| crystal | space group | case | method | remark | WF [eV] |
|---|---|---|---|---|---|
| Y6AuSe5 | C2/m, monoclinic | (010) face, thickness t = 6.1 Å | DFT (r2SCAN) | - | 2.80 |
| U2PN2 | P-3m1 | (11-20) surface, 3.7 Å film | LDA+SOC | doubtful | 3.28 |
| HfTi3Mn2 | P4/mmm | (101) surface, 8.6 Å film | DFT (r2SCAN) | doubtful | 3.72 |
| Al3B2As5 | I-4m2, tetragonal | (100) face, thickness t = 5.6 Å | HISS | doubtful | 5.06 |